At the r²SCAN level, Mg2NiAg [P4/mmm] (remark: metallic, and in good metals electrons carry most of the heat) shows an electron thermal conductivity k_e at room temperature (WF law) of 150 W/m·K, a ratio of bulk modulus to shear modulus of 2.14, a longitudinal acoustic velocity of 4.82 km/s, a shear wave velocity of 2.59 km/s, a mean sound velocity v_m of 2.89 km/s, a Debye temperature θ_D of 342 K and a lower limit of lattice thermal conductivity of 0.88 W/m·K.
According to r²SCAN, hexagonal PrRh₃B₂ [P6/mmm] (remark: metallic, and in good metals electrons carry most of the heat) has an electron thermal conductivity k_e at room temperature (WF law) of 20 W/m·K, a ratio of bulk modulus to shear modulus of 2.41, a longitudinal acoustic velocity of 5.86 km/s, a shear wave velocity of 3.03 km/s, a mean sound velocity v_m of 3.39 km/s, a Debye temperature θ_D of 424 K and a lower limit of lattice thermal conductivity of 1.2 W/m·K.
At the r²SCAN level, Ba2AuIn3 [Cm] (remark: metallic, and in good metals electrons carry most of the heat) shows an electron thermal conductivity k_e at room temperature (WF law) of 5.9 W/m·K, a ratio of bulk modulus to shear modulus of 2.14, a longitudinal acoustic velocity of 2.86 km/s, a shear wave velocity of 1.54 km/s, a mean sound velocity v_m of 1.71 km/s, a Debye temperature θ_D of 162 K and a lower limit of lattice thermal conductivity of 0.33 W/m·K.
According to r²SCAN, Sr2PdPt2 [Immm] (remark: metallic, and in good metals electrons carry most of the heat) has an electron thermal conductivity k_e at room temperature (WF law) of 32 W/m·K, a ratio of bulk modulus to shear modulus of 2.58, a longitudinal acoustic velocity of 3.66 km/s, a shear wave velocity of 1.85 km/s, a mean sound velocity v_m of 2.07 km/s, a Debye temperature θ_D of 217 K and a lower limit of lattice thermal conductivity of 0.50 W/m·K.